Calculated properties

Formula  Space group  Case  Theory  Remark  Result
La2MgMnO6  No. 148  -  PBEsol  -  magnetization M 0.30 μ_B/atom
ordered Ga0.5Al0.5Te0.125Se0.875  No. 156  -1.5% biaxial strain parallel to (0001)  rev-vdW-DF2  -  conduction-band effective mass 0.53 mₑ
CaMgO10V4  No. 38  -  vdW-DF-cx  doubtful: it includes the strain energy of another functional's geometry  enthalpy of formation -2.65 eV atom⁻¹
C7H8O2Te  No. 2  at 4 GPa  r2SCAN+D3(BJ)  -  lowest q = 0 optical phonon frequency ν_opt (minus sign if imaginary) 47.48 cm-1
InLa4Sn3Zn4  No. 6  -  r2SCAN  -  volumetric mass density 6.964 g/cc; ⟨dNN⟩ 2.871 Å; unit cell dimension a 7.571 Å; cell length b 4.520 Å; lattice parameter c 8.985 Å; conventional-cell β 92.77 °
Br2GeI2Rb2  No. 139  +2% biaxial strain parallel to (001)  r2SCAN  -  directionally averaged hole effective mass (harmonic mean) 0.235 mₑ; E(ε) − E(0) 3.907 meV atom⁻¹; mean biaxial stress (tension positive) 0.786 GPa
AlAsSSi  No. 156  -1% biaxial strain parallel to (0001)  rMGGAC  -  threshold energy for strong absorption (10 per micrometer) 3.182 eV; reflectivity at 589 nm 22.64 %; real part of the complex refractive index at 589 nm 2.815; extinction coefficient κ (λ = 589 nm) 0.000; real part of the complex refractive index at 193 nm 2.087; extinction coefficient κ (λ = 193 nm) 1.773
CdKLiSe2  No. 12  -  r2SCAN+rVV10  -  conduction-band effective mass 0.23 mₑ
C40 Ge2Ta  -  -  r2SCAN  -  elastic stiffness coefficient c33 423.9 GPa; elastic stiffness coefficient c44 111.7 GPa; polycrystalline Poisson's ratio ν (Hill average) 0.211; polycrystalline longitudinal elastic wave velocity vl 5.338 km/s; aggregate shear-wave velocity VS 3.231 km/s; Debye temperature from elastic constants 421.7 K
Al3GeMnSiY3  No. 174  ↑↓↑↓ spin stacking of (10-10) planes  r2SCAN  -  magnetization M 0.00 μ_B/atom
GdGePt3  No. 99  -  PBEsol+U  -  V/N 18.4 Å3/atom
CuLiRbSe2  No. 119  -  SevenNet-0 (machine-learned potential)  -  enthalpy of formation -0.80 eV atom⁻¹
ordered TlCuS0.5Te0.5  No. 38  -  LDA  -  enthalpy of formation -0.11 eV atom⁻¹
HfRhSn  No. 62  -  PET-OMAD-S (machine-learned potential)  -  bulk modulus B0 128 GPa
Mn2Hg2STe3  R3m  -  SevenNet-l3i5 (machine-learned potential)  not the ground state  bulk modulus B0 39 GPa
NaBi2NbSe6  C2/m  -  PBEsol  -  V/N 27.8 Å3/atom